First-principles data

With r2SCAN, we obtain for CeRh3 (space group Pm-3m) a formation energy of -0.66 eV/atom.